{"compound": "β-Y2Si2O7", "system": "+0.8% uniaxial strain along [001]", "method": "DFT (PBE)", "calculated smallest direct gap [eV]": 4.884}